| crystal | symmetry | case | functional | remark | electron effective mass m* [m_e] |
|---|---|---|---|---|---|
| Ga2S2Te | I4_1md | +0.8% biaxial strain in the (001) plane | PBEsol | - | 0.39 |
| GaTe | - | sheet | PBE+D3 | - | 0.29 |
| Li3PSeS3 | Amm2 | - | PBE | doubtful | 1.11 |
| In5AlP6 | P-4m2 | - | vdW-DF | doubtful: the result may owe much to the strain of another method's geometry | 0.09 |
| nitratine (NaNO3) | R-3c | -1.5% biaxial strain in the (11-20) plane | LDA | - | 2.46 |
| AlBiFe2O6 | R3 | +1.5% uniaxial strain along [0001] | SCAN | - | 1.76 |
| BaSrHfSnO6 | Pmmm | -1.6% uniaxial strain along [010] | PBEsol | - | 0.35 |
| CdZn4S3Se2 | R3m | - | r²SCAN | - | 0.16 |
| SiGe5N8 | Cc | -2.4% biaxial strain in the (001) plane | PBEsol | - | 0.31 |
| MgZn5O6 | P3m1 | +0.8% biaxial strain in the (10-10) plane | PBE | doubtful: the differences between the cells may be largely numerical noise or rounding | 0.18 |
| Ga3ScO6 | R3 | - | revPBE | - | 0.30 |
| Si2CN4 | Aea2 | - | GFN1-xTB (tight binding) | - | 1.60 |
| HfGe5N8 | I-4 | - | PBE | - | 0.23 |
| lithium tetrabromogallate | Cmmm | - | LDA (VWN) | - | 0.24 |
| ZnBe2N2 | P-3m1 | - | LDA | doubtful | 0.35 |
| YScAlN3 | C2/m | - | optB88-vdW | - | 0.30 |
| Mg4SnGeSi2N8 | P1 | +2% uniaxial strain along [001] | r²SCAN | - | 0.30 |
| CuTaO3 | R-3c | - | PBEsol | - | 0.57 |
| BaSrHf2O6 | R3m | - | rSCAN | doubtful | 0.48 |
| TiGeSiO6 | P2 | - | r²SCAN | doubtful | 3.22 |
| RbAgSe | F-43m | - | PBE | - | 0.08 |
| TiSi2O6 | C2 | -1% uniaxial strain along [010] | r²SCAN | doubtful | 6.99 |
| PbBiFeTiO6 | Imm2 | +2% biaxial strain in the (001) plane | r²SCAN | - | 1.47 |
| Sn4S5Se3 | P3m1 | -1.5% biaxial strain in the (0001) plane, other dimensions held | PBE+D3(BJ) | doubtful: the gap is so narrow that the bands may be inverted | 0.31 |